Simulation summary

weberite-type La3NbO7 (space group Pnma, no. 62), europium substituting for lanthanum (Eu_La) (6-fold site), 1 of 12 replaced
functional: RS-DDH
remark: doubtful
calculated widest gap near the Fermi level: 3.732 eV
measured: undoped La3NbO7 (phase not stated): band gap = 3.9 eV (powder)

Cd5Zn3Se6Te2 (space group R3m, no. 160), magnesium substituting for zinc (Mg_Zn) (site 1 of 3), 1 of 9 replaced
functional: HSE06
calculated widest gap near the Fermi level: 0.667 eV
calculated gap between filled and empty levels: 0.667 eV

Al4CN2O (space group I-42m, no. 121)
functional: LMBJ
calculated widest gap near the Fermi level: 3.242 eV
calculated gap between filled and empty levels: 3.242 eV

SnGe2Si3N8 (space group Imm2, no. 44), phosphorus substituting for nitrogen (P_N) (next to 2 Ge and 2 Si), 1 of 16 replaced
functional: evGW0@PBEsol
calculated widest gap near the Fermi level: 1.654 eV
calculated gap between filled and empty levels: 1.654 eV

α-MnMoO4 (space group C2/m), Al substituting for Mn (site 2 of 2), 12.5% Al
functional: DD-r2SCANH
remark: not the ground state
calculated widest gap near the Fermi level: 2.748 eV
net spin moment of the cell: 34 μB
largest spin moment on one atom: 4.358 μB

orthorhombic BeSiN2 (space group Pna21)
functional: r2SCAN+D3(BJ)-ATM
calculated widest gap near the Fermi level: 5.792 eV
calculated gap between filled and empty levels: 5.792 eV

InAl2P2Sb (space group Cm, no. 8), nitrogen substituting for phosphorus (N_P) (next to 3 Al and 1 In), 1 of 12 replaced
functional: SCAN+rVV10
calculated widest gap near the Fermi level: 0.654 eV
calculated gap between filled and empty levels: 0.654 eV

Ag2HgSnS2Te2 (space group C2, no. 5)
functional: HSE06
calculated widest gap near the Fermi level: 0.617 eV
calculated gap between filled and empty levels: 0.617 eV